Simulation summary

1. Ba5SrPbSnO2 (P4/mmm): SevenNet-0+D3(BJ) (machine-learned potential) bulk elastic modulus 43 GPa
2. Pt2GeSi (P21/m): MACE-MPA-0 (machine-learned potential) bulk elastic modulus 171 GPa
3. IrPd3 (Pm-3m): PET-OMat-S (machine-learned potential) bulk elastic modulus 191 GPa
4. Cd8TeS3Se4 (R3m): Stillinger-Weber (force field) bulk elastic modulus 55 GPa
5. ordered Si0.75Ge0.25 (Fmm2): GFN1-xTB (tight binding) bulk elastic modulus 75 GPa
6. ScAlTaNbO8 (P2): MACE-MPA-0 (machine-learned potential) bulk elastic modulus 184 GPa
7. InAs: PET-OMat-S (machine-learned potential) bulk elastic modulus 49 GPa [experimental value: bulk modulus 60 GPa (zincblende)]
8. TiNbSi4 (Amm2): PET-MAD-S 1.6 (machine-learned potential) bulk elastic modulus 140 GPa